{"compound": "hydrated C6H4O2²⁻ ion in solution", "system": "singlet; ligand, in any protonation state: catecholate", "method": "ωB97M-V/SMD//B3LYP-D4 with no outer waters", "charge of the most negative donor atom in the intrinsic atomic orbital basis [e]": -0.92}
{"compound": "C2H4N3⁺(aq)", "system": "singlet, protonated at ring N ×2; ligand, in any protonation state: 1,2,4-triazole", "method": "ωB97M-V/SMD//B3LYP-D4 with no outer waters", "charge of the most negative donor atom in the intrinsic atomic orbital basis [e]": -0.33, "highest IAO charge on any H atom [e]": 0.406}